Calculated properties

cubic YCu4Au (110) surface [F-43m, cubic], terminated by a half-occupied layer of Cu, with YCu2Au beneath
functional: r2SCAN
scalar surface stress ½ Tr f (positive if tensile): 1.3 N/m

orthorhombic Pr4N2Te3 (011) surface [Pnma, orthorhombic], Te-terminated, with Pr beneath
functional: r2SCAN+rVV10
remark: 4f levels left out
scalar surface stress ½ Tr f (positive if tensile): -0.1 N/m

tetragonal DyCuSb2 (101) surface [P4/nmm, tetragonal], Sb-terminated, with CuSb beneath
functional: r2SCAN
scalar surface stress ½ Tr f (positive if tensile): 1.6 N/m

hexagonal pentatitanium trisilicide (10-10) surface, Si-terminated, with Ti beneath
functional: r2SCAN
scalar surface stress ½ Tr f (positive if tensile): 3.2 N/m

tetragonal Au2PdIn (100) surface [P4/mmm, tetragonal], terminated by a half-occupied layer of AuIn, with AuPd beneath
functional: r2SCAN
scalar surface stress ½ Tr f (positive if tensile): 1.7 N/m

trigonal BaY2S3 (10-10) surface [P-3m1, trigonal], terminated by S (out of YS), with Y (out of YS) and BaS beneath
functional: r2SCAN
scalar surface stress ½ Tr f (positive if tensile): 0.6 N/m

monoclinic Cu2CdGeSe2S2 (101) surface [C2, monoclinic], CuS-terminated, with CdGeSe2 beneath
functional: r2SCAN
scalar surface stress ½ Tr f (positive if tensile): 0.2 N/m

orthorhombic Ca2Cu2Ga (101) surface [Immm, orthorhombic], terminated by a half-occupied layer of Cu, with Ca beneath
functional: r2SCAN
scalar surface stress ½ Tr f (positive if tensile): 0.9 N/m